compound  space group  theory  result
boric oxide-II  -  r2SCAN meta-GGA  hydrostatic piezoelectric coefficient 0.4 pC/N; least principal strain coefficient in a field along the polar axis -1.6 pC/N; largest piezoelectric shear coefficient 4.3 pC/N; largest coupling of a shear thickness vibration 5.8 %
Mg2AlTaN4  #7  r2SCAN meta-GGA  hydrostatic piezoelectric coefficient 3.9 pC/N; largest piezoelectric shear coefficient 15.9 pC/N; largest coupling of a shear thickness vibration 14.0 %; sensing figure of a clamped film 12.9 GV/m
zinc silicate (Zn2SiO4)  #121  r2SCAN meta-GGA  hydrostatic piezoelectric coefficient 0.0 pC/N; largest piezoelectric shear coefficient 11.9 pC/N; largest coupling of a shear thickness vibration 7.4 %
zinc(II) oxide (ZnO)  -  r2SCAN meta-GGA  hydrostatic piezoelectric coefficient 0.1 pC/N; least principal strain coefficient in a field along the polar axis -5.9 pC/N; largest piezoelectric shear coefficient 16.7 pC/N; largest coupling of a shear thickness vibration 14.4 %
Hf3GeO8  #121  r2SCAN meta-GGA  hydrostatic piezoelectric coefficient 0.0 pC/N; largest piezoelectric shear coefficient 165.2 pC/N; largest coupling of a shear thickness vibration 66.1 %
LiHoMgWN4  #33  r2SCAN meta-GGA  hydrostatic piezoelectric coefficient 44.2 pC/N; least principal strain coefficient in a field along the polar axis -65.4 pC/N; largest piezoelectric shear coefficient 155.4 pC/N; largest coupling of a shear thickness vibration 60.8 %
GeSiO4  I-4  r2SCAN meta-GGA  hydrostatic piezoelectric coefficient 0.0 pC/N; largest piezoelectric shear coefficient 13.4 pC/N; largest coupling of a shear thickness vibration 4.1 %
NaCuMgSiS4  Pc  r2SCAN meta-GGA  hydrostatic piezoelectric coefficient 1.9 pC/N; largest piezoelectric shear coefficient 18.8 pC/N; largest coupling of a shear thickness vibration 9.4 %; sensing figure of a clamped film 8.6 GV/m